DFT results

Crystal	System	Method	Remark	Result
hydroxylated α-cristobalite SiO$_{2}$(101) (single silanols, 4.9 OH/nm²)	band of the O-H stretch of OH bonded to Hf and Si (one mode per cell) at the reacting site after the step La-O-H* + HfCl4 → La-O-HfCl3* + HCl (earlier: LaCp3 binds at O-H and loses Cp as CpH, then H2O replaces the grafted group's Cp with OH, releasing CpH (twice)), 1.6 nm² supercell	r²SCAN+rVV10	the product may have lower forms	mean length of the stretching bonds 0.972 Å; Cartesian force constant between the bond's two atoms (along the bond) 45.4 eV/Å²
β-Si3N4(0001) with 6.0 NH2 and 6.0 NH per nm²	band of the N-H stretch of hydrogen-bonded NH bonded to two Si (one mode per cell) at the reacting site after the step N-H* + Si(nPr)(OMe)3 → N-Si(nPr)(OMe)2* + MeOH, 1.5 nm² cell	DFT-PBEsol	the product may have lower forms	mean length of the stretching bonds 1.046 Å